HSE06 predicts that an added Cl atom (bonded to 1 Zn at 2.36 Å, 1 Al at 2.52 Å and 1 Ga at 2.52 Å; 0.8 Å into the amorphous InGa3Zn2O8 from the interface) at an O vacancy with added Cl (charge +1; 0.8 Å into the amorphous InGa3Zn2O8 from the interface) in a stack of all-amorphous Al2O3-on-InGa3Zn2O8 stack (remark: one small model of the interface) has a chlorine partial atomic charge (IAO scheme, ground state) of -0.31 e. HSE06 predicts that an added Cl atom (bonded to 1 Si at 2.03 Å; 2.7 Å into the amorphous SiO2 from the interface) at a Si dangling bond (backed by three O) with added Cl (charge 0; 2.9 Å into the amorphous SiO2 from the interface) in a stack of SiO2 film on the Si(001) substrate (remark: one small model of the interface) has a chlorine partial atomic charge (IAO scheme, ground state) of -0.28 e.